Computed values

formula, case, method, remark, quadrupole coupling C_Q of ¹⁷O [MHz], field-gradient asymmetry η
amorphous InGaZnO4, "O atom (bonded to 1 In and 2 Ga; 3.11 Å from the defect) at interstitial H (charge -1; as H on metal; nearest metals Ga at 1.6 Å, Zn at 2.9 Å, Ga at 3.2 Å, In at 3.2 Å and Ga at 3.3 Å)", r2SCAN, such values missed their lab check; a learned potential made the glass; usually not the lowest form at this charge, -4.32, 0.80